{"formula": "bare alpha-Al2O3 (0001)", "case": "surface Al atom (bonded to 3 O, and to Se of the adsorbate; 0.6 Å above the adsorbate-free surface's top heavy atom) beside reacted H2Se (split into HSe (on Al) and H (on O)), coverage 0.73 per nm²", "xc": "r2SCAN on r2SCAN+rVV10 geometries", "remark": "other products may be lower", "initial-state Bader charge of Al (no core hole) [e]": 2.42, "Al Bader charge (core-hole state, incl. hole charge) [e]": 2.61}